DFT results

crystal  symmetry  case  method  remark  result
Fe2CoGe  F-43m  (110) surface, 8.0 Å film  r2SCAN+rVV10  -  electronic density of states near the Fermi level (within about 0.2 eV) 0.667 states/eV per atom; spin polarization ratio near the Fermi energy -43.68 %; maximum spin magnetic moment on a single atom 3.014 μB
orthorhombic dialuminium titanium pentaoxide (Al2TiO5)  No. 36  zinc substituting for aluminum (site 1 of 2), 1 in 12  r2SCAN+D3(BJ)-ATM  doubtful: the cell isn't fully relaxed  substitution energy E_sub 6.34 eV
tetragonal AgCuAl  No. 107  -  DFT (PBEsol)  -  formation energy per atom -0.13 eV per atom
rhombohedral La4Ti3O12  No. 148  bismuth substituting for titanium (site 2 of 2), 1 in 6  r2SCAN+D3(BJ)  -  substitution energy E_sub 8.63 eV
hexagonal Sr2LaAg6(10-10)  No. 191  14.2 Å film  HSE06 hybrid DFT  -  work function φ 3.11 eV
cubic TiFe7  No. 229  -  mBEEF  doubtful  electronic density of states near the Fermi level (within about 0.4 eV) 0.875 states/eV per atom; spin polarization ratio near the Fermi energy -46.76 %; maximum spin magnetic moment on a single atom 2.554 μB
tetragonal HfNi2Si2  No. 139  zinc substituting for silicon, 1 in 10  r2SCAN meta-GGA  -  electronic density of states near the Fermi level (within about 0.4 eV) 0.571 states/eV per atom
rhombohedral Sr3SbO6  No. 148  barium substituting for strontium (site 1 of 2), 1 in 12  DFT-LDA  doubtful: the average over energy may be far from the value at the Fermi level itself, and can even change the other way  electronic density of states near the Fermi level (within about 0.4 eV) 0.812 states/eV per atom
orthorhombic CaLu2O4  No. 63  silver substituting for calcium, 1 in 4  r2SCAN meta-GGA  -  unit-cell edge length a 3.229 Å; b 10.72 Å; length of lattice vector c 10.77 Å; mean dopant–neighbour distance over the 6 closest atoms 2.480 Å; relative variation of the volume per atom -0.020 %
BaZnOS  Pca21  neutral S interstitial, 32-atom cell, from the pure elements  DFT (PBEsol)  -  formation energy E_f 0.71 eV
tetragonal NbRhCo2  No. 123  copper substituting for rhodium, 1 in 8  r2SCAN meta-GGA  doubtful: the cells may differ in a second way, such as a distortion that only some of them made, so their differences needn't come from the stated change  electronic density of states near the Fermi level (within about 0.4 eV) 0.765 states/eV per atom
Tl2MnSnCl6  R-3  (11-20) surface, 3.7 Å film  HSE06 hybrid DFT  not the ground state  surface energy σ 0.19 J m-2